GGA-PBEsol run on CdHg4Se2Te3 in R3m, (11-20) surface, 6.8 Å film finished: IP = 5.11 eV
WC run on BaZnTiSe4, (100)-oriented slab, thickness ≈ 12 Å, indices referred to the ordered cell finished: IP = 5.80 eV
r²SCAN run on RbMgAgTe2 in I-4m2, (100) surface, 9.0 Å film finished: IP = 4.41 eV
TPSS run on α-Zr2N2S, (11-20) surface, 5.4 Å thin film finished: IP = 3.98 eV
TASK run on RbNa5As2 in Immm, (010) surface, 8.9 Å film finished: IP = 2.17 eV
r²SCAN run on InSbSe3 in Pnma, (100) surface, 5.0 Å thin film finished: IP = 5.46 eV
GGA-PBEsol run on KPdH in Cmcm, (100) surface, 13.6 Å film finished: IP = 3.11 eV
HISS run on CdCo2F6 in P-31m, (11-20) surface, 10.3 Å film finished: IP = 8.88 eV